First-principles data

## tetragonal scheelite BiVO4 in I41/a, Zn substituting for Bi, 1 in 4
DFT-PBEsol results
substitution energy: 2.49 eV